DFT results

Task: estimate the SevenNet-l3i5+D3(BJ) (machine-learned potential) result for Be4S3O (P-43m, No. 215).
Answer: enthalpy of mixing ΔH_mix from the F-43m end members BeS and BeO 158.5 meV atom⁻¹